{"compound": "intermetallic Rh3Co2Al5", "space_group": "No. 12", "system": "(100) facet, thickness t = 18.0 Å", "method": "SevenNet-0 (machine-learned potential)", "surface energy [J/m^2]": 2.25}
{"compound": "BiSbSe3", "system": "neutral Bi monovacancy in a sheet, relative to the pure elements, supercell of 20 atoms", "method": "MACE-MPA-0+D3(BJ) (machine-learned potential)", "ΔEf [eV]": 2.07}
{"compound": "lithium indium oxide (LiInO2)", "space_group": "No. 166", "system": "(11-20) facet, thickness t = 6.4 Å", "method": "r2SCAN", "electron affinity [eV]": 3.78}
{"compound": "Ge3H", "system": "two-dimensional structure, F substituted for the outermost H atoms", "method": "r2SCAN", "IP [eV]": 7.34}
{"compound": "cubic magnesium silicide", "method": "PBE0", "calculated electronic band gap [eV]": 1.27, "lab value": "band gap 0.78 eV (0 K)"}
{"compound": "NiPS3", "space_group": "C2/m", "method": "PBE+D3(BJ)", "remark": "not the ground state", "magnetic moment [μB/atom]": 0.39}
{"compound": "hafnium titanium nitride (HfTi3N4)", "space_group": "No. 221", "system": "neutral Ti monovacancy, supercell size: 32 atoms", "method": "LAK", "density of states within about 0.4 eV of the Fermi energy [states/eV per atom]": 0.397}
{"compound": "HZO (HfZrO4)", "space_group": "No. 59", "system": "(010) facet, thickness t = 5.4 Å", "method": "HSE06@PBE", "IP [eV]": 6.06}